compound & space group & case & functional & remark & highest optical phonon frequency at Γ [cm-1] \\
\hline
VCr$_2$ intermetallic & I4/mmm & - & r2SCAN & without LO-TO splitting & 367 \\
CaTl$_2$SiSe$_4$ & I$\bar{4}$2m & - & PET-OMat-S (machine-learned potential) & without LO-TO splitting & 382 \\
CoAu2CuSn2 & Immm & -0.75% uniaxial strain along [100] & PBEsol & not the ground state; without LO-TO splitting & 201 \\
lanthanum indium silicide (LaInSi$_2$) & P$\bar{3}$m1 & -4.5% biaxial strain in the (11-20) plane & PET-OMAD-S (machine-learned potential) & without LO-TO splitting & 352 \\